DFT results

Crystal  Case  Method  Principal ¹⁷O hyperfine value (smallest in size) [MHz]  Principal ¹⁷O hyperfine value (middle in size) [MHz]  Principal ¹⁷O hyperfine value (largest in size) [MHz]  Core-polarization part of the isotropic ¹⁷O hyperfine coupling [MHz]
hexagonal lanthanum oxide  C_O defect, charge 0, spin 1, on the O site with 6 La at a mean 2.73 Å, about C2h symmetry, nucleus: O with 4 La at 2.36 to 2.43 Å, 4.6 Å from the atom with the most spin, mean of 4 alike  HSE  -0.10  -0.32  -0.93  0.18